Computed values

non-crystalline InGaZnO4, O atom (bonded to 1 In, 2 Ga and 1 Zn; 2.44 Å from the defect) at interstitial H (charge -1; as a hydroxyl; nearest metals Ga at 2.3 Å, Ga at 2.4 Å, Zn at 2.4 Å, In at 2.6 Å and Zn at 2.7 Å)
functional: r2SCAN
remark: such values missed their lab check; a learned potential made the glass; it may ionize in a larger cell; metals trap two of the electrons, and in HSE06 such forms are almost never as stable as charge +1; includes a lasting rearrangement of the glass
oxygen-17 quadrupolar coupling C_Q: -1.87 MHz
EFG asymmetry parameter η: 0.32